Computed values

According to r²SCAN+rVV10, one H2 molecule in Sc$_{2}$O$_{3}$ with an amorphous structure (most favorable site in one cell, center to nearest glass atom 1.95 Å before insertion, shortest contact after insertion 1.85 Å for H–O, no thermal motion) (remark: a learned potential made the glass; bonds of the glass change; for the intact gas, which may also react with the glass) has a maximum guest harmonic frequency in the frozen-host approximation of 4120 1/cm, a 2nd highest harmonic vibrational wavenumber of the guest in the rigid glass of 850 1/cm, a rigid-host harmonic frequency ω of guest mode 3 (in descending order of frequency) of 780 1/cm, a 4th highest harmonic normal-mode frequency of the gas species with the glass network fixed of 700 1/cm, a 5th highest harmonic normal-mode frequency of the gas species with the glass network fixed of 600 1/cm and a 6th highest harmonic normal-mode frequency of the gas species with the glass network fixed of 420 1/cm.
According to r²SCAN+rVV10, one N2 molecule in Y$_{2}$Si$_{2}$O$_{7}$ with an amorphous structure (at one cell's bottleneck, in a ring of 2 Y, 3 Si and 5 O atoms, centred 1.71 Å from the nearest atom of the undisturbed glass, closest contact N to O 2.18 Å, at the transition state) (remark: a learned potential made the glass) has a maximum guest harmonic frequency in the frozen-host approximation of 2470 1/cm, a 2nd highest harmonic vibrational wavenumber of the guest in the rigid glass of 430 1/cm, a rigid-host harmonic frequency ω of guest mode 3 (in descending order of frequency) of 350 1/cm, a 4th highest harmonic normal-mode frequency of the gas species with the glass network fixed of 290 1/cm and a 5th highest harmonic normal-mode frequency of the gas species with the glass network fixed of 210 1/cm.
According to r²SCAN+rVV10, one NH3 molecule in a-SiO$_{2}$ with OH:Si = 1:6 (Si$_{36}$O$_{75}$H$_{6}$ cell) (at one cell's bottleneck, in a ring of 11 Si and 11 O atoms, centred 2.21 Å from the nearest atom of the undisturbed glass, closest contact H to O 2.02 Å, at the transition state) (remark: the glass is a bond-switching model; a lower path may be missing) has a 7th highest harmonic normal-mode frequency of the gas species with the glass network fixed of 470 1/cm, a 8th highest harmonic normal-mode frequency of the gas species with the glass network fixed of 460 1/cm, a 9th highest harmonic normal-mode frequency of the gas species with the glass network fixed of 320 1/cm, a 10th highest harmonic normal-mode frequency of the gas species with the glass network fixed of 260 1/cm and a 11th highest harmonic normal-mode frequency of the gas species with the glass network fixed of 200 1/cm.
At the r²SCAN+rVV10 level, one H2O molecule in As$_{2}$Se$_{3}$ with an amorphous structure (saddle point at a single cell's diffusion bottleneck, whose center is 2.07 Å from the closest atom of the guest-free glass, closest contact d(H–Se) = 2.15 Å) (remark: a learned potential made the glass; one of the path's saddles is unconfirmed, so the barrier may be too low; a lower path may be missing) shows a maximum guest harmonic frequency in the frozen-host approximation of 3670 1/cm, a 2nd highest harmonic vibrational wavenumber of the guest in the rigid glass of 3360 1/cm, a rigid-host harmonic frequency ω of guest mode 3 (in descending order of frequency) of 1550 1/cm, a 4th highest harmonic normal-mode frequency of the gas species with the glass network fixed of 580 1/cm, a 5th highest harmonic normal-mode frequency of the gas species with the glass network fixed of 470 1/cm and a 6th highest harmonic normal-mode frequency of the gas species with the glass network fixed of 350 1/cm.